{"compound": "amorphous indium gallium zinc oxide with an atomic ratio of In:Ga:Zn = 3:1:1", "system": "O atom (bonded to 2 In and 1 Ga; 3.82 Å from the defect) at interstitial H (charge +1; as a hydroxyl; nearest metals Ga at 2.5 Å, Zn at 2.6 Å, In at 2.7 Å, In at 2.9 Å and In at 3.1 Å)", "method": "HSE06 on r²SCAN geometries", "remark": "such values missed their lab check; a learned potential made the glass; the sign means little, as η is near 1", "¹⁷O NMR quadrupolar coupling parameter C_Q [MHz]": 3.79}